## TiZrCoSi2 [#22]
N12 results
density of states N(E) averaged over approximately EF ± 0.4 eV: 0.921 states/eV per atom
spin polarisation in the vicinity of the Fermi level: 12.98 %
largest local magnetic moment (spin contribution): 0.537 μ_B

## Sr3In2Sn2 [#71], Zn substitutional on Sn (Zn(Sn)), on 1 of 10 sublattice sites
HISS results
density of states N(E) averaged over approximately EF ± 0.4 eV: 0.270 states/eV per atom